DFT results

Task: estimate the r²SCAN result for MgZnO2:Ta (space group Pmc2₁) with Ta substituting 6.25% of Mg, [Ta_Mg] = 1.3×10²¹ cm⁻³ (ordered alloy, periodic array of neutral dopants, at the undoped r2SCAN lattice, third-lowest competing form, site symmetry m) (remark: not checked against measurements).
Answer: energy relative to the favoured configuration with site symmetry 1 0.57 eV, average bond length around Ta 2.032 angstrom, smallest first-neighbour distance around tantalum 2.003 angstrom, longest Ta nearest-neighbor bond length 2.116 angstrom, Ta displacement from the substitutional site 0.34 angstrom and total magnetization per dopant atom 1.8 Bohr magnetons